Within PBE+D3(BJ), BiInSe2Te (space group R3m) is found to have a lowest optical phonon at the zone centre (negative if imaginary) of 44.08 cm⁻¹.